With r2SCAN meta-GGA, we obtain for Ba6Ni2S3O5 (C2) a calculated band gap of 0.36 eV.
With v2-sregTM, we obtain for the (100) surface of ErSF (P4/nmm) (3.7 Å film) (remark: not the ground state) a largest on-site spin moment of 2.919 Bohr magnetons.